Computed values

formula, space group, case, method, remark, result
UPt3, P63/mmc, "(0001) surface, 9.9 Å film", DFT (PBEsol), -, average nearest-neighbour interatomic distance 2.818 angstrom; slab thickness between the outermost nuclei 7.394 angstrom; shortest interatomic contact 2.805 angstrom
Cu3Al5, C2/m, "(100) facet, 9.2-Å-thick slab", r2SCAN meta-GGA, -, average nearest-neighbour interatomic distance 2.504 angstrom; slab thickness between the outermost nuclei 8.355 angstrom; shortest interatomic contact 2.472 angstrom
NaBaHgBi, F-43m, "(110) facet, 11.3-Å-thick slab", HSE06 hybrid DFT, -, average nearest-neighbour interatomic distance 3.365 angstrom; slab thickness between the outermost nuclei 9.040 angstrom; shortest interatomic contact 3.208 angstrom
CsCrTe2, R-3m, "(11-20) facet, 6.2-Å-thick slab", r2SCAN meta-GGA, -, average nearest-neighbour interatomic distance 2.987 angstrom; slab thickness between the outermost nuclei 5.634 angstrom; shortest interatomic contact 2.662 angstrom
rutile titanium dioxide, -, "(110) facet, 6.5-Å-thick slab", r2SCAN meta-GGA, -, average nearest-neighbour interatomic distance 1.853 angstrom; slab thickness between the outermost nuclei 5.980 angstrom; shortest interatomic contact 1.776 angstrom
MgTi4N5, Immm, "(010) surface, 4.2 Å film", r2SCAN meta-GGA, -, average nearest-neighbour interatomic distance 2.031 angstrom; slab thickness between the outermost nuclei 2.464 angstrom; shortest interatomic contact 1.949 angstrom
Nb2Co7, -, "(001) film, about 12 Å thick, with Cu for the outermost Co", DFT (PBEsol), -, average nearest-neighbour interatomic distance 2.397 angstrom; vertical distance between the top and bottom atoms 10.07 angstrom; distance from a substituted site to the nearest host atom in the film 2.476 angstrom
Rh7Co2, P-31m, "(0001) facet, 12.8-Å-thick slab", r2SCAN meta-GGA, not the ground state, average nearest-neighbour interatomic distance 2.594 angstrom; slab thickness between the outermost nuclei 10.69 angstrom; shortest interatomic contact 2.572 angstrom
Ti5Sb3, I4/mcm, "(101) facet, 7.2-Å-thick slab", r2SCAN meta-GGA, -, average nearest-neighbour interatomic distance 2.745 angstrom; slab thickness between the outermost nuclei 5.717 angstrom; shortest interatomic contact 2.700 angstrom
Pt3Zn2, R-3m, "(10-11) facet, 7.3-Å-thick slab", r2SCAN meta-GGA, -, average nearest-neighbour interatomic distance 2.523 angstrom; slab thickness between the outermost nuclei 6.706 angstrom; shortest interatomic contact 2.510 angstrom
Hf3Pd2In3, P-62m, "(10-10) facet, 19.3-Å-thick slab", r2SCAN meta-GGA, -, average nearest-neighbour interatomic distance 2.790 angstrom; slab thickness between the outermost nuclei 17.70 angstrom; shortest interatomic contact 2.654 angstrom
Pd2Ni2Zn3, R-3m, "(10-11) surface, 7.0 Å film", r2SCAN meta-GGA, -, average nearest-neighbour interatomic distance 2.447 angstrom; slab thickness between the outermost nuclei 6.040 angstrom; shortest interatomic contact 2.416 angstrom